Computed values

3C-SiC (F-43m) containing 1.5×10²¹ cm⁻³ of substitutional B_C (3.12% of the C sublattice), periodically doped with neutral impurities, r2SCAN cell parameters from before doping, excluding SOC / r2SCAN meta-GGA (remark: not checked against measurements; the mass is rough, as the band is strongly mixed) / doped-to-undoped band velocity ratio at the Fermi surface, corrected for supercell band folding: 0.97